Simulation summary

formula & space group & system & method & remark & result \\
\hline
TiGeSi(110) slab & F222 & 8.4 Å thick layer & r2SCAN & - & density of electronic states g(E) within roughly 0.2 eV on either side of the Fermi level 0.509 states/eV per atom \\
magnesium chloride (MgCl$_2$) & Pmma & nanosheet, thickness 1 layer & rev-vdW-DF2 & - & electron affinity 3.18 eV \\
GeSi2N4 & P21/m & (010) surface, 5.9 Å film & PBE0@PBE & - & ionization potential 7.45 eV \\
boron nitride (BN) & - & nanosheet & PBEsol & - & in-plane ⟨Y$_{2D}$⟩ 276.3 N/m \\
HfTaPtSe$_6$ & Cm & nanosheet, 2-layer stack & LDA & doubtful & density of electronic states g(E) within roughly 0.2 eV on either side of the Fermi level 0.428 states/eV per atom \\
Ga$_2$TeSe & P6$_3$mc & neutral Ga-on-Te antisite defect, 32-atom simulation cell & PBE+D3(BJ) & - & avg. 1NN radial relaxation around the defect (+ outward, − inward) 0.065 Å; maximum displacement of a host atom from its unrelaxed position 0.095 Å \\
SnSi$_2$O$_6$ & C2 & - & PBE & - & atomic volume 14.9 Å3/atom \\
Ge$_3$Sn$_3$N$_8$ & C2 & Sb substituting for Ge (site 1 of 2), 1 of 6 replaced & PBE & doubtful: it includes the strain energy of another functional's geometry & substitution energy 2.40 eV \\